{"formula": "BaInSn", "sg": "#187", "xc": "DFT (r2SCAN)", "Re(ε) at 633 nm": 3.2, "dielectric loss factor ε″ at 633 nm wavelength": 20}
{"formula": "YScMg2Ag4", "sg": "R-3m", "xc": "DFT (r2SCAN)", "Re(ε) at 633 nm": -5.2, "dielectric loss factor ε″ at 633 nm wavelength": 7.0}